DFT results

At the DD-RSH-CAM level, Te incorporated on the Se sublattice in ordered Mg0.5Zn0.5Se (space group #115) (atomically ordered alloy) shows a shortest Te–Se bond length, q = +2 of 2.60 Å and a magnitude of the Te displacement from its lattice site for defect charge +2 of 0.72 Å.